First-principles data

According to r2SCAN+U+rVV10, TlSr2MnCl8 (P2/m) has an electron density of states mass of 8.2 m_e, an effective density of conduction states at 300 K of 5.9e+20 per cm³, a distance to the next conduction band of its spin of 2.55 eV, a hole mass of 1.1 m_e, a hole density of states mass of 3.4 m_e and an effective density of valence states at 300 K of 1.6e+20 per cm³.
At the r²SCAN level, Y₂ScIr₂ (C2/m) shows a mean interband ε2 from 800 to 2500 nm of 36.
According to r²SCAN, ScMg₂Rh₃ (P3̄m1) has a plasma frequency of 5.99 eV, a rms Fermi velocity of 7.26 ×10⁵ m/s, a resistivity times mean free path of 10.2 ×10⁻¹⁶ Ω m², a lowest plasma frequency of 5.84 eV, a highest plasma frequency of 6.07 eV and a resistivity times mean free path along best axis of 10.0 ×10⁻¹⁶ Ω m².
According to HSE06, Rb₃LiMg₂Cl₈ (P3̄m1) has a computed band gap of 6.4 eV.